Calculated properties

Within r²SCAN, O8 Ta3 (#51) is found to have a formation energy per atom of -2.86 eV/atom.
Within HSE, C1 Te1 Y2 (#166) is found to have a formation energy per atom of -1.04 eV/atom.
Within r2SCAN+rVV10, CrVO4-type InPO₄ is found to have a formation energy per atom of -2.30 eV/atom.
Within HSE, La1 O11 Sr2 Ta3 (#71) is found to have a formation energy per atom of -3.21 eV/atom.